orthorhombic RbLiCl₂ (Cmcm) was studied in r2SCAN+rVV10, where its number of electrons in occupied 4p states per Rb atom equals 6.0, its centre of gravity of the occupied Rb 4p states with respect to the top of the valence band equals -8.32 eV, its number of electrons in occupied 3p states per Cl atom equals 5.8 and its centre of gravity of the occupied Cl 3p states with respect to the top of the valence band equals -0.85 eV.
Within r2SCAN meta-GGA, tetragonal Hf₅Co₂Pt (I4/mcm) is found to have an absorptive part of the interband relative permittivity at 0.5 eV of 75, an absorptive part of the interband relative permittivity at 0.75 eV of 51, an absorptive part of the interband relative permittivity at 1 eV of 42, an absorptive part of the interband relative permittivity at 1.25 eV of 37, an absorptive part of the interband relative permittivity at 1.5 eV of 31 and an absorptive part of the interband relative permittivity at 2 eV of 24.